Task: estimate the MACE-MPA-0 (machine-learned potential) result for Mo2IrNiGe2 (space group P-4m2) (remark: doubtful: the cell is unstable against strain in DFT).
Answer: bulk modulus B 207 GPa

Task: estimate the DFT-PBEsol result for Zr4ZnIn (space group C2/m).
Answer: bulk modulus B 103 GPa

Task: estimate the DFT-PBEsol result for LaCo2SiN (space group Cmcm).
Answer: bulk modulus B 170 GPa

Q: What does DFT-HSE06 give for CaPt3Ga2 (space group P6/mmm)?
A: The bulk modulus B is 146 GPa.

Q: What does MACE-MPA-0 (machine-learned potential) give for Ti2Fe3Sb2 (space group R3m)?
A: The bulk modulus B is 194 GPa.

Task: estimate the r2SCAN+D3(BJ) result for Al2PbBr6 (space group R3).
Answer: bulk modulus B 10 GPa

Task: estimate the DFT-PBEsol result for Cs2Al2P2S (space group C2/m).
Answer: bulk modulus B 31 GPa

Q: What does PET-OMat-S (machine-learned potential) give for Co3Cu4 (space group I4mm)?
A: The bulk modulus B is 161 GPa.

Task: estimate the DFT-PBEsol result for La2RuNi3Si4 (space group P-4m2).
Answer: bulk modulus B 142 GPa

Q: What does SevenNet-0 (machine-learned potential) give for PtRh3Ni2Al6 (space group I4mm)?
A: The bulk modulus B is 166 GPa.

Q: What does MACE-MPA-0 (machine-learned potential) give for Sc3Te2Se2 (space group C2/m)?
A: The bulk modulus B is 46 GPa.

Q: What does DFT-HSE06 give for Ag2Au2Sn (space group Cm)?
A: The bulk modulus B is 92 GPa.

Task: estimate the HSE06+D3(BJ) result for ordered Hf0.75Ti0.25Se1.25Te0.75 (space group P3m1).
Answer: bulk modulus B 40 GPa

Q: What does PET-OMAD-S (machine-learned potential) give for Ir3PtCu4 (space group C2/m)?
A: The bulk modulus B is 236 GPa.

Task: estimate the DFT-PBEsol result for Ti4Fe5Ga (space group P4/mmm).
Answer: bulk modulus B 211 GPa

Q: What does DFT-PBEsol give for KNaAsH (space group P3m1)?
A: The bulk modulus B is 17 GPa.